DFT results

## α-lithium iodate, biaxial ε∥ = -1%, (0001) plane
PBE results
computed band gap Eg: 3.5 eV
experimental value: unstrained LiIO3 (P63): optical gap 4.0 eV (single crystal, approximate one-photon absorption edge)

## β-MnO2 (P42/mnm), -1.2% biaxial strain in the (001) plane
PBEsol results
computed band gap Eg: 0.0 eV
experimental value: unstrained MnO2 (β, P42/mnm): band gap 0.26 eV

## cubic PZO
HSE06 results
computed band gap Eg: 3.5 eV

## β-HGaO2 (Pmn21), +2% biaxial strain in the (001) plane, other dimensions held
WC results
computed band gap Eg: 2.8 eV
experimental value: HGaO2 (α, orthorhombic, Pnma): optical gap 5.27 eV (direct allowed, sol-gel film on quartz annealed at 300 C, UV-VIS absorption)

## SnSiO₄ (Cmmm), biaxial ε∥ = -0.75%, (001) plane
GW (G0W0 from PBE) results
computed band gap Eg: 4.3 eV

## TiSiC₂ (P3m1), in the unit cell of ZrSiC₂
LDA results
computed band gap Eg: 0.9 eV

## 4H-SiC (P63mc), +1.2% biaxial strain in the (0001) plane
LDA results
computed band gap Eg: 2.1 eV
experimental value: unstrained SiC (4H, P63mc): band gap 3.28 eV (300 K)

## Ca₃PCl₃ (Pm3̄m)
HSE06@PBE results
computed band gap Eg: 2.9 eV

## PtVSe₂Te₂ (Pm)
HSE06 results
computed band gap Eg: 0.0 eV

## AuBiNb2O6 (Pmm2), on the lattice of AuBiV2O6
PBEsol results
computed band gap Eg: 0.4 eV

## HfAl₂SrO₆ (Imm2), in the unit cell of BaAl₂HfO₆
AM05 results
computed band gap Eg: 4.0 eV

## rock-salt SnTe (Fm-3m), +1% biaxial strain in the (110) plane
LDA results
computed band gap Eg: 0.0 eV
experimental value: unstrained SnTe (Fm-3m): band gap 0.18 eV

## SrSnSe3 (P63mc)
HSE06 results
remark: doubtful: the step to a band edge, which was taken from another method's bands, may not hold here
computed band gap Eg: 0.0 eV

## SnGe₂Si₅ (P3m1), at 2 GPa
LDA results
computed band gap Eg: 0.0 eV

## Mg3ZnO4 (Pm-3m), +3.6% shear strain between [001] and [110]
HSE06@PBE results
computed band gap Eg: 4.0 eV

## SnHfSe₄ (C2/m), under biaxial strain of +3.6% in the (100) plane, other dimensions fixed
PBE+D3(BJ) results
computed band gap Eg: 0.2 eV

## MgZnTe2 (R3m)
r²SCAN results
computed band gap Eg: 1.9 eV

## Lu2ScInN4 (I-4m2), -0.75% biaxial strain in the (110) plane
PBE results
computed band gap Eg: 0.6 eV

## Ta₂O₅ (tantala) (Cmmm), relaxed from P2/m
GW (G0W0 from PBE) results
computed band gap Eg: 3.4 eV
experimental value: Ta2O5 (phase not stated): band gap 4.0 eV (approximate)

## HfSn3O8 (P2/m), +2.4% biaxial strain in the (001) plane, other dimensions held
PBE0@PBE results
computed band gap Eg: 3.5 eV

## AlRbPBr (Cc), biaxial ε∥ = +1%, (100) plane
HSE06 results
computed band gap Eg: 2.9 eV

## ZrGe₂N₄ (R3m), uniaxial ε_[0001] = +3%, ε⊥ = 0
HSE06 results
computed band gap Eg: 1.8 eV

## Nb₄TaN₅ (P6̄m2), biaxial ε∥ = -1.2%, (112̄0) plane
PBEsol results
computed band gap Eg: 0.0 eV

## GeSi₄C₄Sn (R3m)
LAK results
computed band gap Eg: 0.0 eV